formula	symmetry	theory	share of Rashba's pattern in the conduction edge's spins in HSE06 [%]	valley splitting of the valence edge in HSE06 [meV]	excess of the least direct gap over the band gap with spin-orbit coupling in HSE06 [eV]
CdMg2Te3	Cc	HSE06 with spin-orbit coupling	0.00	0.000	0.00